DFT results

Calculations on a Mo₃Ti electrode on a-HfO₂ with DFT (r2SCAN) (remark: a learned potential made the glass) yield a work function of the separated electrode of 3.88 eV and a work per unit area to separate the interface without relaxation of 3.01 J/m2.
Calculations on a Pt₃La electrode on a-ZrO₂ with DFT (r2SCAN) (remark: a learned potential made the glass) yield a work function of the separated electrode of 3.10 eV and a work per unit area to separate the interface without relaxation of 2.52 J/m2.
With DFT (r2SCAN), we obtain for a PtZr electrode on a-ZrO₂ (remark: a learned potential made the glass) a work function of the separated electrode of 3.52 eV and a work per unit area to separate the interface without relaxation of 3.23 J/m2.
Calculations on GaNb on amorphous HfSiO4 with DFT (r2SCAN) (remark: a learned potential made the glass) yield a work function of the separated electrode of 4.32 eV and a work per unit area to separate the interface without relaxation of 0.661 J/m2.
With DFT (r2SCAN), we obtain for a NbTi electrode on a-HfSiO₄ (remark: a learned potential made the glass) a work function of the separated electrode of 3.53 eV and a work per unit area to separate the interface without relaxation of 3.17 J/m2.
With DFT (r2SCAN), we obtain for a CaRu electrode on a-ZrO₂ (remark: a learned potential made the glass) a work function of the separated electrode of 2.85 eV and a work per unit area to separate the interface without relaxation of 2.95 J/m2.
Calculations on a Co₃Ni electrode on a-HfO₂ with DFT (r2SCAN) (remark: a learned potential made the glass) yield a work function of the separated electrode of 4.35 eV and a work per unit area to separate the interface without relaxation of 2.01 J/m2.
Calculations on a Hf₃Ir electrode on a-ZrO₂ with DFT (r2SCAN) (remark: a learned potential made the glass) yield a work function of the separated electrode of 3.57 eV and a work per unit area to separate the interface without relaxation of 4.33 J/m2.
With DFT (r2SCAN), we obtain for a PtTc electrode on a-Al₂O₃ (remark: a learned potential made the glass) a work function of the separated electrode of 4.73 eV and a work per unit area to separate the interface without relaxation of 1.54 J/m2.
Calculations on a BaMo electrode on a-Al₂O₃ with DFT (r2SCAN) (remark: a learned potential made the glass) yield a work function of the separated electrode of 2.27 eV and a work per unit area to separate the interface without relaxation of 2.05 J/m2.
Calculations on a Bi₃Ba electrode on a-Al₂O₃ with DFT (r2SCAN) (remark: a learned potential made the glass) yield a work function of the separated electrode of 2.23 eV and a work per unit area to separate the interface without relaxation of 1.03 J/m2.
With DFT (r2SCAN), we obtain for a Pb₃Ir electrode on a-HfO₂ (remark: a learned potential made the glass) a work function of the separated electrode of 3.84 eV and a work per unit area to separate the interface without relaxation of 0.272 J/m2.